first transition state in the aqueous cleavage of the Al-O bond of Al(OH)2(H2O)-OSi(OH)3 (a cluster model of a silicate of Al) by NH2OH (by its O), 3 further explicit waters, etchant at 1 mol/L, a path on which the metal first binds the new group; at this point: Al-O forms
functional: ωB97M-V/SMD//B3LYP-D4
Al(central)–O(leaving) Wiberg index: 0.57
IAO net charge q(Al) of the central atom: 1.50 e
IAO partial charge of the leaving oxygen atom: -1.07 e
WBI of the forming Al–O bond: 0.12

bond scission in CH2CH* yielding CH2C* + H* on hexagonal MoSi2(10-11) terminated by Si atoms
functional: rev-vdW-DF2
remark: this method missed its lab check
E_TS − E_IS, with the adsorbed reactant as initial state: 1.12 eV